Calculated properties

formula & space group & method & energy of formation [eV/atom] \\
\hline
Ca$_{2}$W$_{2}$N$_{5}$ & C2/m, monoclinic & DFT (r2SCAN) & -0.9 \\